DFT results

r2SCAN molecular dynamics gives one impact of a neutral 25 eV O atom on rearranged amorphous Si3N4 with NH2 and NH groups (θ = 0° from the surface normal, impact parameter b = 1.12 Å (N, depth 4.2 Å) and 0.41 Å (Si, depth 5.2 Å), T_slab = 0 K, depth = 0 at the topmost host atom, negative above) (remark: one trajectory, not a mean; a learned potential made the glass) a ΔE_pot(t = 245.6 fs) of 6.48 eV.